Relaxed structures from a DFT study of C on Si's site near the interface of SiO2 on the polar faces of 4H-SiC (model 3)

They can include metastable forms and reference structures, such as a clean host or a free molecule. Learned potentials proposed many of the starting structures, and made any amorphous part.

A periodic cell (C183H16O124Si237, charge -1, net moment 1 μB), relaxed in HSE06:
560
Lattice="10.6704 11.089 0 -11.524 11.089 0 -0.2774 0.1456 26.3739" pbc="T T T"
C 4.121 4.503 0.602
C 3.275 7.496 0.595
C 3.685 15.576 0.595
C 2.842 18.567 0.59
C -0.966 3.014 0.741
C -5.598 9.644 0.689
C 5.52 9.65 0.694
C -3.498 11.877 0.681
C 7.616 11.878 0.672
C -6.498 12.617 0.71
C 4.603 12.613 0.705
C -1.399 14.101 0.743
C -4.389 14.858 0.687
C 6.711 14.855 0.675
C 0.04 0.055 0.762
C 1.956 2.183 0.755
C 1.154 5.223 0.753
C -1.804 5.968 0.796
C -4.791 6.708 0.765
C 6.314 6.714 0.777
C 0.331 8.173 0.801
C -2.591 8.978 0.82
C 8.516 8.978 0.821
C -8.685 10.412 0.847
C 2.408 10.414 0.836
C -0.395 11.142 0.757
C 1.525 13.27 0.756
C 0.721 16.306 0.754
C -2.23 17.059 0.807
C -0.094 19.261 0.803
Si -7.812 13.846 1.238
Si 3.284 13.836 1.239
Si 0.727 3.499 1.347
Si -2.25 4.242 1.327
Si 2.866 5.747 1.266
Si -6.093 7.937 1.305
Si 5.014 7.947 1.312
Si -6.914 10.886 1.294
Si 4.188 10.883 1.286
Si -1.759 12.352 1.285
Si 9.347 12.354 1.286
Si -4.79 13.119 1.316
Si 6.315 13.115 1.305
Si 0.295 14.584 1.349
Si -2.678 15.334 1.334
Si -5.677 16.074 1.31
Si 5.416 16.065 1.297
Si 2.435 16.823 1.265
Si -0.108 6.456 1.373
Si -3.074 7.202 1.352
Si 2.027 8.662 1.381
Si -0.874 9.445 1.414
Si -3.929 10.18 1.373
Si 7.184 10.187 1.375
Si -0.534 17.545 1.379
Si -3.495 18.297 1.362
Si 1.601 19.746 1.38
Si -1.295 20.536 1.416
Si -9.899 11.634 1.632
Si 1.194 11.632 1.628
C 0.744 3.498 3.238
C -2.247 4.234 3.22
C 2.882 5.732 3.18
C -3.086 7.212 3.235
C -6.094 7.937 3.201
C 5.007 7.942 3.207
C -3.936 10.159 3.244
C 7.168 10.162 3.248
C -6.932 10.887 3.205
C 4.165 10.885 3.202
C -1.799 12.362 3.207
C 9.301 12.363 3.208
C -4.8 13.11 3.204
C 6.299 13.107 3.198
C 3.291 13.846 3.167
C -7.805 13.852 3.167
C 0.316 14.584 3.239
C -2.673 15.325 3.225
C -5.669 16.069 3.2
C 5.426 16.063 3.191
C 2.454 16.814 3.178
C -3.51 18.305 3.244
C -0.102 6.457 3.256
C 2.036 8.665 3.267
C -0.925 9.423 3.289
C -0.528 17.546 3.26
C 1.61 19.752 3.266
C -1.349 20.513 3.293
C -9.912 11.632 3.421
C 1.183 11.628 3.418
Si 2.455 4.002 3.831
Si -3.528 5.47 3.837
Si 4.58 6.216 3.836
Si -4.38 8.428 3.849
Si -5.227 11.385 3.849
Si 5.872 11.384 3.85
Si -3.089 13.596 3.841
Si 8.009 13.595 3.84
Si -6.092 14.345 3.821
Si 5.006 14.339 3.818
Si 2.029 15.086 3.831
Si -3.952 16.563 3.843
Si 4.152 17.299 3.83
Si 0.307 1.792 3.913
Si -0.537 4.734 3.864
Si 1.606 6.943 3.874
Si -1.377 7.693 3.882
Si 6.72 8.433 3.857
Si -7.359 9.166 3.863
Si 3.739 9.167 3.868
Si -2.223 10.649 3.876
Si 8.878 10.651 3.881
Si -8.183 12.138 3.889
Si 2.914 12.133 3.889
Si -0.12 12.878 3.912
Si -0.963 15.823 3.867
Si 1.181 18.029 3.873
Si -1.801 18.784 3.888
Si 0.763 9.882 3.951
Si 0.338 20.973 3.95
C 2.457 3.999 5.734
C -3.526 5.469 5.732
C 4.581 6.214 5.732
C -4.382 8.423 5.741
C 6.716 8.425 5.75
C -5.227 11.38 5.74
C 5.868 11.377 5.744
C -3.09 13.597 5.737
C 8.004 13.595 5.738
C -6.086 14.343 5.719
C 5.011 14.338 5.719
C 2.031 15.084 5.733
C -3.951 16.562 5.738
C 4.155 17.299 5.726
C 0.315 1.785 5.791
C -0.532 4.736 5.756
C 1.605 6.947 5.766
C -1.383 7.69 5.771
C -7.362 9.169 5.755
C 3.734 9.169 5.762
C 0.756 9.895 5.823
C -2.232 10.642 5.766
C 8.865 10.644 5.771
C -8.199 12.132 5.773
C 2.898 12.128 5.775
C -0.11 12.871 5.79
C -0.956 15.825 5.758
C 1.181 18.035 5.764
C -1.808 18.781 5.776
C 0.33 20.986 5.822
Si -4.804 13.108 6.347
Si 5.433 16.066 6.347
Si 0.752 3.511 6.388
Si -2.24 4.237 6.358
Si 2.882 5.718 6.378
Si -0.102 6.46 6.391
Si -3.096 7.194 6.366
Si -6.089 7.929 6.368
Si 5.008 7.932 6.378
Si 2.036 8.663 6.417
Si -0.958 9.408 6.416
Si -3.945 10.143 6.368
Si 7.152 10.145 6.378
Si -6.93 10.889 6.38
Si 4.166 10.888 6.39
Si -9.918 11.639 6.407
Si 1.181 11.635 6.41
Si -1.815 12.368 6.384
Si 9.281 12.369 6.389
Si 6.292 13.104 6.354
Si -7.787 13.861 6.368
Si 3.311 13.856 6.37
Si 0.328 14.598 6.387
Si -2.664 15.329 6.359
Si -5.663 16.07 6.351
Si 2.456 16.804 6.375
Si -0.526 17.55 6.392
Si -3.521 18.286 6.373
Si 1.61 19.753 6.411
Si -1.385 20.501 6.419
C -2.233 4.239 8.238
C -3.09 7.194 8.247
C -4.806 13.103 8.226
C 6.289 13.097 8.236
C -7.795 13.857 8.246
C 3.301 13.853 8.249
C -2.657 15.332 8.238
C -5.667 16.07 8.234
C 5.429 16.065 8.232
C 0.754 3.509 8.274
C 2.876 5.719 8.267
C -0.098 6.468 8.28
C -6.094 7.925 8.253
C 5.002 7.927 8.265
C 2.028 8.664 8.305
C -0.957 9.41 8.305
C -3.944 10.133 8.252
C 7.152 10.135 8.266
C -6.939 10.884 8.257
C 4.155 10.882 8.271
C -9.925 11.638 8.298
C 1.175 11.632 8.303
C -1.811 12.362 8.256
C 9.284 12.363 8.262
C 0.331 14.595 8.274
C 2.45 16.807 8.263
C -0.522 17.559 8.28
C -3.516 18.287 8.254
C 1.603 19.758 8.297
C -1.384 20.504 8.308
Si -4.373 14.838 8.833
Si 6.722 14.832 8.836
Si 2.034 2.279 8.916
Si -0.958 2.995 8.88
Si 4.147 4.485 8.886
Si 1.173 5.234 8.915
Si -1.806 5.969 8.881
Si -4.796 6.703 8.862
Si 6.303 6.707 8.872
Si 3.299 7.43 8.933
Si -2.66 8.905 8.918
Si -5.656 9.649 8.875
Si 5.439 9.65 8.892
Si -8.645 10.397 8.913
Si 2.451 10.386 8.931
Si -0.541 11.137 8.932
Si 10.556 11.143 8.938
Si -3.519 11.863 8.856
Si 7.58 11.865 8.876
Si -6.523 12.618 8.859
Si 4.571 12.616 8.876
Si 1.609 13.362 8.92
Si -1.382 14.085 8.873
Si 3.718 15.57 8.885
Si 0.748 16.322 8.912
Si -2.23 17.064 8.884
Si 2.873 18.521 8.92
Si -0.102 19.28 8.948
Si -3.086 19.998 8.928
Si 0.323 8.184 8.957
C -4.791 6.706 10.735
C -3.525 11.85 10.723
C -6.531 12.614 10.733
C -1.383 14.074 10.749
C -4.37 14.841 10.693
C 6.722 14.832 10.696
C -5.214 17.8 10.748
C -0.959 2.983 10.757
C 4.138 4.484 10.773
C 1.165 5.237 10.808
C -1.795 5.97 10.761
C 3.289 7.421 10.843
C -2.65 8.893 10.827
C -5.658 9.64 10.753
C 5.435 9.641 10.773
C -8.648 10.403 10.804
C 2.443 10.381 10.829
C -0.551 11.142 10.838
C 10.549 11.152 10.848
C 7.577 11.851 10.751
C 4.557 12.612 10.755
C -9.486 13.377 10.817
C 1.61 13.366 10.823
C 3.705 15.571 10.773
C 0.74 16.325 10.808
C -2.214 17.069 10.767
C 2.861 18.518 10.827
C -3.075 19.987 10.838
C 0.324 8.191 10.879
C -0.097 19.295 10.864
Si -2.231 4.236 11.315
Si -4.807 13.104 11.265
Si 6.286 13.1 11.289
Si -2.651 15.331 11.306
Si -5.661 16.072 11.305
Si 5.434 16.066 11.296
Si 0.726 3.516 11.407
Si -3.088 7.147 11.431
Si -6.083 7.913 11.379
Si 5.014 7.912 11.4
Si -3.949 10.13 11.374
Si 7.146 10.13 11.398
Si -6.926 10.884 11.371
Si 4.163 10.879 11.398
Si 1.168 11.634 11.437
Si -9.923 11.651 11.432
Si -1.865 12.374 11.422
Si -7.762 13.857 11.443
Si 0.305 14.597 11.406
Si -3.511 18.244 11.444
Si 2.858 5.69 11.481
Si -0.11 6.456 11.476
Si -9.055 8.698 11.492
Si 2.033 8.666 11.528
Si -0.959 9.425 11.516
Si 9.24 12.381 11.46
Si 3.325 13.861 11.463
Si 2.434 16.787 11.471
Si -0.52 17.564 11.462
Si -1.382 20.523 11.518
C -2.213 4.241 13.13
C -4.81 13.085 13.07
C 6.276 13.075 13.094
C -2.624 15.344 13.126
C -5.683 16.081 13.12
C 5.408 16.075 13.106
C -6.081 7.885 13.247
C -3.961 10.106 13.244
C -6.899 10.877 13.245
C 0.692 3.531 13.274
C -3.092 7.1 13.349
C 5.013 7.876 13.27
C 7.131 10.102 13.265
C 4.177 10.873 13.275
C -9.916 11.69 13.308
C 1.166 11.664 13.312
C -1.921 12.388 13.345
C 0.274 14.605 13.282
C 2.845 5.653 13.438
C -0.109 6.455 13.384
C -9.025 8.735 13.429
C 9.194 12.397 13.42
C -7.717 13.854 13.392
C 3.355 13.87 13.43
C 2.423 16.77 13.426
C -0.496 17.579 13.377
C -3.509 18.195 13.371
C 2.055 8.669 13.496
C -0.957 9.45 13.469
C -1.375 20.549 13.469
Si -4.369 8.35 13.825
Si -5.198 11.422 13.752
Si 5.89 11.414 13.79
Si -0.195 12.88 13.833
Si -3.25 13.742 13.844
Si 4.192 17.235 13.846
Si 0.264 1.828 13.859
Si -3.583 5.258 13.868
Si 4.607 6.137 13.87
Si 6.723 8.349 13.864
Si -7.246 9.168 13.95
Si -8.151 12.105 13.881
Si 2.919 12.111 13.897
Si 7.832 13.745 13.88
Si -5.881 14.386 13.861
Si 5.205 14.388 13.876
Si -1.015 15.85 13.881
Si -3.999 16.352 13.873
Si 2.391 3.87 13.982
Si -0.627 4.735 13.951
Si -1.407 7.67 14.012
Si 3.839 9.153 13.977
Si 8.768 10.647 14.018
Si -2.326 10.655 13.984
Si 1.954 15.003 14.028
Si 1.214 18.095 14.033
Si -1.816 18.774 14.011
Si 1.579 6.912 14.094
Si -10.305 10.015 14.06
Si 0.789 9.978 14.071
C -4.374 14.811 15.085
C 6.7 14.827 15.089
O -4.396 8.267 15.448
O 6.041 11.642 15.393
O -5.061 11.655 15.364
O -0.338 12.962 15.443
O 0.262 2.036 15.489
O -6.266 5.979 15.454
O 4.795 5.954 15.482
H -1.438 7.648 15.49
O 6.672 8.237 15.486
O -8.059 11.882 15.492
O 2.968 11.955 15.514
O -1.308 15.923 15.512
H -1.825 18.745 15.492
O 2.153 3.433 15.592
O -0.964 4.742 15.561
O -6.87 9.157 15.577
O 4.226 9.176 15.591
O 8.449 10.593 15.632
O -2.64 10.675 15.616
O 1.496 6.849 15.743
O -10.14 10.332 15.697
O 0.987 10.254 15.706
O 1.621 14.724 15.658
O 1.328 18.308 15.668
C 1.227 2.625 16.231
H -4.377 14.806 16.169
H 6.707 14.824 16.172
Si -3.982 11.106 16.433
Si -5.548 8.759 16.47
Si 5.535 8.781 16.51
Si 7.148 11.146 16.482
Si -9.183 11.385 16.535
Si 0.592 13.735 16.508
Si 1.961 11.261 16.567
Si -6.386 6.076 17.053
Si 4.629 6.072 17.079
O -9.788 12.817 17.099
Si -0.994 15.977 17.095
Si -0.96 4.664 17.22
Si 1.433 17.876 17.227
Si 1.616 6.282 17.28
O -4.802 9.964 17.256
O 6.312 9.981 17.282
O 7.681 12.405 17.278
O 1.271 12.531 17.325
O 3.123 5.761 17.5
O -5.896 7.563 17.489
O 5.109 7.571 17.498
O -3.599 12.28 17.452
O -0.407 14.525 17.501
O 0.172 16.971 17.497
O 2.751 17.004 17.483
O 0.614 5.052 17.566
O 2.755 10.521 17.736
O 5.115 15.993 17.735
O -1.661 3.355 17.777
O -8.555 10.714 17.842
O -6.007 16.029 17.8
O -1.678 6.003 17.892
O -2.183 16.571 18.02
O 1.466 7.466 18.384
O 1.382 18.982 18.408
Si 7.838 13.32 18.62
Si -3.926 12.77 18.933
O -4.499 14.275 18.929
O 6.838 14.582 19.006
Si 5.397 15.252 19.149
Si -5.798 15.209 19.168
Si 2.68 10.512 19.349
Si -1.551 6.467 19.437
O 6.578 12.16 19.434
Si -1.887 17.355 19.436
O -1.019 18.738 19.413
Si -8.605 10.62 19.452
O 4.151 14.261 19.474
O -7.063 14.281 19.567
O -1.691 1.779 19.719
O -0.696 7.838 19.689
Si 0.891 8.169 19.728
O 1.283 9.75 19.721
O -5.005 11.804 19.672
Si 0.468 19.324 19.719
O 3.943 9.586 19.758
O -2.542 12.718 19.773
O -7.32 9.718 19.893
O -9.982 9.845 19.874
O -3.03 6.78 19.979
O 2.747 12.005 20.002
O -3.337 17.754 19.987
O -8.543 12.104 20.113
O -5.222 5.306 20.304
O -0.811 5.265 20.269
O -5.502 16.26 20.355
O -1.1 16.273 20.364
O 5.904 7.815 20.531
O -5.296 7.945 20.522
Si 3.58 13.271 20.632
Si -7.705 13.351 20.735
Si -4.41 6.615 20.773
Si -4.72 17.602 20.791
Si 4.92 9.043 20.927
Si 6.163 11.863 20.935
Si -6.389 9.02 21.022
O 1.484 7.63 21.149
O 0.909 18.698 21.16
Si -1.813 1.739 21.308
Si -5.275 11.755 21.279
O 5.851 10.292 21.355
O 4.827 12.664 21.439
Si -2.48 12.787 21.378
O -6.517 12.714 21.637
Si -0.686 4.619 21.743
O -5.58 10.237 21.742
O 2.671 14.157 21.659
O -8.586 14.28 21.712
O -2.058 14.265 21.823
Si -1.101 15.56 21.809
O -1.366 3.177 21.88
O 7.385 12.428 21.86
O -7.356 8.223 22.031
O 3.901 8.399 22.026
O -1.437 11.729 22.002
O 9.817 11.707 21.987
O -3.944 12.375 21.964
O 3.084 5.851 22.091
O 2.407 16.812 22.067
O 0.817 4.546 22.309
Si 2.638 7.411 22.259
O 0.368 15.172 22.325
Si 2.03 18.375 22.284
O -4.048 6.415 22.351
O -4.326 17.406 22.354
Si 1.97 15.32 22.532
Si 2.401 4.454 22.558
O -1.509 5.593 22.717
O -1.779 16.593 22.839
O -2.352 9.632 23.281
O 8.785 9.624 23.271
Si -2.885 6.008 23.387
Si 9.532 11.058 23.422
Si -3.193 17.047 23.434
Si -1.613 11.061 23.452
O 2.119 7.658 23.818
O 1.592 18.667 23.858
O -11.211 11.014 24.14
O -0.144 11.055 24.125
O 2.328 15.249 24.134
O 2.738 4.298 24.158
O -2.465 7.268 24.297
O -2.83 18.352 24.296
Si -3.042 8.735 24.435
Si -3.428 19.82 24.426
O -3.348 4.921 24.466
O -4.647 8.636 24.544
O 6.488 8.629 24.539
O -2.523 11.915 24.469
O 8.624 11.904 24.454
O -3.702 15.975 24.508
O 4.861 15.2 24.622
O -6.218 15.264 24.617
O -7.139 9.095 24.702
O 3.995 9.148 24.723
O -5.163 11.109 24.692
O 5.987 11.108 24.682
O -4.41 13.516 24.685
O 6.751 13.523 24.674
O 4.137 6.452 24.805
O 3.647 17.477 24.765
Si -7.931 7.714 25.049
Si 3.941 4.867 25.104
Si 3.207 7.766 25.058
Si 3.491 15.889 25.088
Si -5.723 9.675 25.209
Si 5.426 9.686 25.213
Si -3.951 12.081 25.204
Si 7.197 12.082 25.183
Si -4.749 14.978 25.205
Si 6.346 14.967 25.189
Si -10.7 11.485 25.579
Si 0.387 11.49 25.575
O 1.365 1.969 25.731
O 0.93 13.058 25.732
O -2.548 9.409 25.811
O 8.572 9.399 25.813
O -9.348 10.56 25.816
O 1.733 10.556 25.805
H -1.209 3.179 26.017
H 0.821 5.357 26.03
H -5.049 6.858 26.045
H -6.766 12.742 25.986
H 4.333 12.739 25.981
H -1.643 14.272 26.02
H 0.384 16.444 26.03
H -2.055 6.13 26.08
H 6.058 6.866 26.057
H 0.053 8.331 26.078
H -2.48 17.225 26.092
H -0.376 19.418 26.08
